We ran r2SCAN+U on NiPtCr$_{2}$O$_{6}$ (R3) and found that its modulus of rigidity (G) is 103 GPa and its Young's modulus is 269 GPa.
When Sc$_{3}$Si$_{5}$ (P$\bar{6}$2m) is calculated with r2SCAN meta-GGA, the modulus of rigidity (G) is 78 GPa and the Young's modulus is 187 GPa.
When Be2PH (Pmc21) is calculated with r2SCAN+rVV10, the modulus of rigidity (G) is 59 GPa and the Young's modulus is 142 GPa.
We ran r2SCAN+rVV10 on RbErMgCl6 (P312) and found that its modulus of rigidity (G) is 8 GPa and its Young's modulus is 21 GPa.
When ZnAlSbTe (R3m) is calculated with r2SCAN+rVV10, the modulus of rigidity (G) is 29 GPa and the Young's modulus is 73 GPa.
We ran r2SCAN meta-GGA on Nb$_{3}$InN (Cmcm) and found that its modulus of rigidity (G) is 48 GPa and its Young's modulus is 132 GPa.
We ran r2SCAN meta-GGA on Mg$_{4}$RhPd (P4/mmm) and found that its modulus of rigidity (G) is 42 GPa and its Young's modulus is 104 GPa.
When Ca$_{2}$CrRe$_{2}$O$_{12}$ (Pbcn) is calculated with r2SCAN meta-GGA, the modulus of rigidity (G) is 9 GPa and the Young's modulus is 21 GPa.
We ran r2SCAN+U on Ti$_{8}$O$_{13}$ (R$\bar{3}$) and found that its modulus of rigidity (G) is 67 GPa and its Young's modulus is 176 GPa.
We ran r2SCAN meta-GGA on CsSrI$_{3}$ (Cmcm) and found that its modulus of rigidity (G) is 6 GPa and its Young's modulus is 16 GPa.
When Sr$_{2}$Pb (Fm$\bar{3}$m) is calculated with r2SCAN meta-GGA, the modulus of rigidity (G) is 17 GPa and the Young's modulus is 41 GPa.
We ran r2SCAN meta-GGA on CrNi (P4/mmm) and found that its modulus of rigidity (G) is 105 GPa and its Young's modulus is 258 GPa.